{"compound": "Sc5S7", "space_group": "C2/m", "method": "DFT-r2SCAN", "resistivity–mean free path product along the worst axis [×10⁻¹⁶ Ω m²]": 257}
{"compound": "C22H28Cl6O2Sn2", "space_group": "P-1", "method": "r²SCAN+rVV10", "principal EFG component V_zz at the Sn site [×10²¹ V/m²]": -24.1, "η_Q(Sn)": 0.27, "principal EFG component V_zz at the O site [×10²¹ V/m²]": -18.1, "η_Q(O)": 0.70, "O NQCC (absolute value) [MHz]": 11.2, "highest nuclear quadrupole resonance frequency of oxygen [MHz]": 3.12}
{"compound": "CaMgSn", "space_group": "P4/nmm", "method": "DFT-r2SCAN", "first-order pressure coefficient of the electronic gap [meV/GPa]": -7.0, "calculated band-gap deformation potential dE_g/d ln V [eV]": 0.30, "calculated derivative of the smallest direct gap with respect to ln V [eV]": 0.66, "B [GPa]": 43.1}
{"compound": "Co3Ir", "space_group": "Pm-3m", "method": "DFT-r2SCAN", "lightness in the CIE L*a*b* color space": 84, "colour parameter a*": -2, "CIE b*": 4, "C* value in CIELAB color space": 4}
{"compound": "Cr2MnFeN", "space_group": "P4/mmm", "method": "DFT-r2SCAN", "resistivity–mean free path product along the worst axis [×10⁻¹⁶ Ω m²]": 13.1, "spin polarization of the current [%]": 41}
{"compound": "Cs2ZrSb2", "space_group": "Ibam", "method": "DFT-HSE06", "calculated energy band gap [eV]": 0.79}
{"compound": "MnSb4Se7", "space_group": "Cm", "method": "r²SCAN+rVV10 shifted to the HSE06 gap", "RI (long-wavelength limit)": 4.08, "electronic contribution to the dielectric constant": 16.7, "index of refraction at 589 nm": 4.58, "long-wavelength Δn": 0.935, "birefringence (λ = 589 nm)": 0.717, "direct absorption edge (α = 1 μm⁻¹) [eV]": 0.97}
{"compound": "Ca2Y4Sb3N2", "space_group": "I4/mmm", "method": "r²SCAN+rVV10", "total DOS at the Fermi energy calculated with SOC [per eV per atom]": 0.25}